{"compound": "Pr2Pd2Cd", "space_group": "P4/mbm", "method": "DFT (r2SCAN)", "modulus of rigidity [GPa]": 27, "Young's modulus [GPa]": 73}
{"compound": "Sc₄NiTe", "space_group": "Pnma, no. 62", "method": "DFT (r2SCAN)", "formation energy [eV/atom]": -0.6}